Computed values

At the PBEsol+DMFT level, a tin-on-arsenic substitution in BaLaNi₂As₂ in P3̄m1, #164 (1 of 8 replaced) shows a maximum long-time d-shell magnetic moment in the paramagnetic phase of 0.150 Bohr magnetons and a largest equal-time local magnetic moment of any d shell of 0.981 Bohr magnetons.

According to DFT-PBEsol, a (010) film of BaAg (about 10 Å thick, with Cd for the outermost Ag) has an average nearest-neighbor distance ⟨d_NN⟩ of 3.168 Å, a thickness between the outermost atoms of 7.470 Å and a nearest-neighbour separation between a substitutional atom and the host film of 2.919 Å.

At the DFT-PBEsol level, a manganese-on-cobalt substitution in Fe₂Co in I4/mmm, #139 (1 of 9 replaced) shows an average DOS within approximately ±0.4 eV of the Fermi level of 0.786 states/eV per atom, a spin polarisation near the Fermi level of -7.33 % and a largest atomic spin magnetic moment of 2.609 Bohr magnetons.

At the r2SCAN+SOC level, Ag₃SF₂ in Immm, #71 (remark: doubtful: it includes the strain energy of another functional's geometry) shows a heat of formation of -0.85 eV per atom.